Calculated properties

When In5As2P2Sb in P1 (P1 order with 56% unlike pairs) is calculated with r2SCANh (remark: doubtful: it includes the strain energy of another functional's geometry), the relative energy taking the P1 atomic ordering with 67% unlike-species pairs as zero is 1.537 meV atom⁻¹.

When Al2AgCuS3Te in #8 is calculated with PET-OMat-S (machine-learned potential), the relative energy taking the P1 atomic ordering with 67% unlike-species pairs as zero is 13.04 meV atom⁻¹.